DFT results

rhombohedral In<sub>4</sub>Ga<sub>3</sub>PAs<sub>6</sub> [R3m] / DFT (PBE) / cell length a 4.222 Å / c-axis length 72.54 Å
B2 NiMn(110) [Pm-3m], 6.2 Å film / vdW-DF-cx / vacuum work function 4.4 eV
monoclinic Zn<sub>6</sub>SSe<sub>5</sub> [Cm] / Stillinger-Weber (force field) (remark: without LO-TO splitting) / highest phonon wavenumber at q = 0 (without LO–TO splitting) 424 1/cm
CaIn2 [P63/mmc], (11-20) surface, 4.9 Å film / DFT (PBEsol) / vacuum work function 3.7 eV
PtSeTe [P3m1] / DFT (PBE) (remark: doubtful) / density of states within about 0.4 eV of the Fermi energy 0.325 states/eV per atom
rhombohedral Pb<sub>5</sub>SSe<sub>2</sub>Te<sub>2</sub> [R3m] / DFT (PBEsol) / formation energy per atom -0.5 eV/atom
monoclinic In<sub>2</sub>Sn(010) [C2/m], 8.4 Å film / DFT (PBEsol) / surface energy per unit area 0.5 J m⁻²
WGeSi, (001) film, about 12 Å thick ({101} on the underlying tetragonal axes) / DFT (PBEsol) / cell length a 3.256 Å / cell length b 8.636 Å / average nearest-neighbour interatomic distance 2.592 Å / distance between the outermost atomic planes 10.97 Å
rhombohedral CrBr<sub>3</sub>, sheet, 2 layers / r2SCAN meta-GGA / electron affinity 4.9 eV
InAlAsSb [R3m], (11-20) surface, 4.3 Å film / DFT-LDA / electron affinity 3.9 eV
InGaTe2 [P-6m2], Hg substituting for In, 1 in 8 / MACE-MPA-0+D3(BJ) (machine-learned potential) / substitution energy E<sub>sub</sub> 0.6 eV
cubic perovskite CaTiO<sub>3</sub> / r2SCAN meta-GGA / aggregate compressional wave velocity V<sub>P</sub> 9.415 km/s / aggregate shear-wave velocity V<sub>S</sub> 5.430 km/s / Debye temperature derived from elastic moduli 796.7 K [lab value: CaTiO3 (Pnma): Debye temperature 750 K; CaTiO3 (orthorhombic, Pnma): transverse speed of sound 5.07 km/s (polycrystal); CaTiO3 (perovskite, Pnma): longitudinal speed of sound 8.84 km/s (isotropic aggregate value)]